* EuGe2-type CaSi2 (space group P-3m1), r2SCAN structure: DFT-r2SCAN resistivity–mean free path product for transport along a, constant-λ approximation 33.0 ×10⁻¹⁶ Ω m², resistivity–mean free path product for transport along c, constant-λ approximation 60.4 ×10⁻¹⁶ Ω m², resistivity-mean free path product ρλ in the constant-λ approximation (from the orientationally averaged conductivity) 38.9 ×10⁻¹⁶ Ω m²
* ScOs3B4 (space group Cmcm, No. 63), geometry optimized at the r²SCAN level, axis convention a < c < b: LAK resistivity–mean free path product for transport along a, constant-λ approximation 22.2 ×10⁻¹⁶ Ω m², resistivity–mean free path product for transport along b, constant-λ approximation 388 ×10⁻¹⁶ Ω m², resistivity–mean free path product for transport along c, constant-λ approximation 18.5 ×10⁻¹⁶ Ω m², resistivity-mean free path product ρλ in the constant-λ approximation (from the orientationally averaged conductivity) 29.5 ×10⁻¹⁶ Ω m²
* h-ScRuSi, relaxed using the r2SCAN functional: DFT-r2SCAN resistivity–mean free path product for transport along a, constant-λ approximation 198 ×10⁻¹⁶ Ω m², resistivity–mean free path product for transport along c, constant-λ approximation 13.6 ×10⁻¹⁶ Ω m², resistivity-mean free path product ρλ in the constant-λ approximation (from the orientationally averaged conductivity) 35.8 ×10⁻¹⁶ Ω m²
* AuCu3-type ScPd3, relaxed using the r2SCAN functional: DFT-HSE06 ρλ at constant λ 14.9 ×10⁻¹⁶ Ω m²